Simulation summary

r2SCAN+rVV10 on r2SCAN geometries predicts that cleavage along a (100) plane doped with Mg at Mo sites in Mo in Im$\bar{3}$m (2.52 Mg atoms/nm² (1 per 4 primitive surface cells), charge-neutral supercell, cleaved between atomic layers 1.58 Å apart) (remark: the same calculation in r2SCAN missed its lab check; r2SCAN probably overstates the clean faces' magnetism) has an E$_{seg}$ per Mg atom (bulk → relaxed cleavage surface, negative values weaken cohesion) of -2.42 eV and a relative change in relaxed cleavage energy compared with the pristine crystal of -13.0 %.